Simulation summary

crystal, symmetry, system, theory, result
wurtzite AlN, P63mc, "Mg on Al's site next to Mg on Al's site, charge +1, spin 3/2, about C1 symmetry, nucleus: Mg with 4 N at 1.97 to 2.12 Å, part of the defect, 2.09 Å from the atom with the most spin", r2SCAN on HSE06 geometries, ²⁵Mg quadrupolar coupling constant C_Q -16.0 MHz; spin density integrated over the atom's Voronoi cell 0.042 electrons
periclase (MgO), -, "vacancy-N pair (V_O–N_O), charge +2, spin 1/2, about C2 symmetry, nucleus: Mg with 4 O at 1.96 to 2.09 Å and 1 N at 2.07 Å, 2.07 Å from the atom with the most spin, mean of 2 alike", HSE06, ²⁵Mg quadrupolar coupling constant C_Q -9.45 MHz; EFG asymmetry parameter η 0.82; spin density integrated over the atom's Voronoi cell -0.008 electrons; s contribution to the site's PAW-sphere spin magnetisation -0.002 electrons; p-projected spin magnetization within the atom's PAW sphere -0.002 electrons
β-Ga₂O₃, -, "Mg-Al pair (Mg_Ga–Al_Ga), charge +1, spin 1, on the Ga site with 6 O at a mean 2.00 Å and the Ga site with 6 O at a mean 2.00 Å, about C1 symmetry, nucleus: Mg with 6 O at 1.96 to 2.16 Å, part of the defect, 2.14 Å from the atom with the most spin", PBEsol on HSE06 geometries, ²⁵Mg quadrupolar coupling constant C_Q -7.57 MHz; spin density integrated over the atom's Voronoi cell -0.006 electrons